Simulation summary

tetragonal Zr3In2Si [No. 123], at the lattice parameters of Zr3In2Al; r²SCAN; mean nearest-neighbour (NN) spacing: 2.994 angstrom; average Si-site bond length (12 nearest neighbors): 2.954 angstrom
SnGe3 [P-4m2], -0.5% biaxial strain in the (001) plane; TPSS; atomic volume: 27 Å3/atom
InCl [P63/mmc]; PBEsol (remark: without LO-TO splitting); highest phonon wavenumber at q = 0 (without LO–TO splitting): 93 cm⁻¹
rhombohedral cadmium cyanamide (CdCN2) [No. 166]; r2SCAN+D3(BJ)-ATM (remark: without LO-TO splitting); highest phonon wavenumber at q = 0 (without LO–TO splitting): 2049 cm⁻¹
monoclinic SiGe5N8 [No. 9]; LDA (remark: doubtful: it includes the strain energy of another functional's geometry); alloy formation enthalpy from the P31c parent compounds Si3N4 and Ge3N4: -2.081 meV per atom
W2SnMoS8 [P3m1]; HISS; calculated lowest direct bandgap: 1.442 eV
chalcopyrite ZnSnP2 [I-42d], -0.8% uniaxial strain along [001]; LDA (remark: without LO-TO splitting); highest phonon wavenumber at q = 0 (without LO–TO splitting): 362 cm⁻¹
tetragonal MoPd4 [No. 87], +1% biaxial strain parallel to (001); HSE06; lowest Γ-point phonon frequency excluding acoustic modes (imaginary reported as negative): 138.0 cm⁻¹
monoclinic TlCu3SeS [No. 12]; HISS; m_e*: 0.37 m_0
hexagonal Zr4RuAlC2 [No. 187]; PBEsol; calculated E_gap: 0.0 eV
tetragonal RuAl5 [No. 123]; MACE-MPA-0 (machine-learned potential); ΔE_f: -0.2 eV per atom
rhombohedral YNiAgZn [No. 160]; PBEsol; density of states N(E) averaged over approximately E_F ± 0.2 eV: 0.576 states/eV per atom; mean Fermi velocity ⟨v_F⟩: 5.059 10⁵ m/s; Voigt–Reuss–Hill shear modulus: 32.14 GPa; Hill Young's modulus E_H: 86.13 GPa; elastic tensor component C11: 154.6 GPa; elastic tensor component C12: 85.93 GPa